Simulation summary

crystal & symmetry & system & method & remark & energy of substitution [eV] \\
\hline
trigonal La3GeS2 & P-3m1 & Sb_Ge defect, 1 out of 4 & optPBE-vdW & - & -0.70 \\
rhombohedral Ti2CAs & R-3m & Nb_Ti defect, 1 out of 14 & r²SCAN+rVV10 & - & 0.58 \\
tetragonal BaCu2O4 & I41/a & S_O defect, 1 out of 16 & SevenNet-0 (machine-learned potential) & - & 1.69 \\
tetragonal Hg2SnSiAs4 & I-4 & Tl_Hg defect (site 2 of 2), 1 out of 8 & optB88-vdW & doubtful: it includes the strain energy of another functional's geometry & 0.19 \\